Q: What does DFT (r2SCAN) give for La12Ni6Si [Im-3, no. 204]?
A: The 3p-projected electron count per Si site in the occupied bands is 3.0 and the band center ε_3p − EF of occupied Si states is -1.78 eV.

Q: What does DFT (r2SCAN) give for BaGa4Zn3 [P4/mmm, no. 123]?
A: The calculated band gap is 0.0 eV.

Task: estimate the r²SCAN shifted to the HSE06 gap result for N2OZr2 [P1, no. 1].
Answer: static refractive index n(0) 2.56, ε_inf 6.54, refractive index at 589 nm 2.68, static electronic birefringence 0.020, birefringence at 589 nm 0.024 and V-number 16

Q: What does hybrid DFT (HSE06) give for K2EuWO4(PO4) [Ibca]?
A: The calculated Eg^dir is 3.54 eV.

Q: What does r²SCAN+rVV10 give for C12H14Cr2N2O7 [P21]?
A: The mean net atomic charge of N from Bader analysis is -1.33 e, the mean net atomic charge of H from Bader analysis is 0.14 e, the mean net atomic charge of Cr from Bader analysis is 2.16 e, the mean net atomic charge of C from Bader analysis is 0.21 e and the mean net atomic charge of O from Bader analysis is -0.87 e.

Task: estimate the DFT (r2SCAN) result for Sc6As2Te3S [C2/m].
Answer: N(EF) 0.44 per eV per atom

Task: estimate the DFT (r2SCAN) result for LaYPd [P21/c].
Answer: zz component of the La electric-field-gradient tensor in its principal axis system -6.66 ×10²¹ V/m², lanthanum electric field gradient (EFG) asymmetry parameter 0.86, absolute value of the nuclear quadrupole coupling constant of lanthanum 33.2 MHz, highest nuclear quadrupole resonance frequency of lanthanum 6.54 MHz, zz component of the Y electric-field-gradient tensor in its principal axis system -4.43 ×10²¹ V/m² and yttrium electric field gradient (EFG) asymmetry parameter 0.92

Q: What does DFT (r2SCAN) give for Al4Pt4Y3 [Immm, no. 71]?
A: The lightness (L*) is 78, the a* coordinate in CIELAB color space is 5, the CIELAB b* (+ yellow, − blue) is 6 and the C* value in CIELAB color space is 7.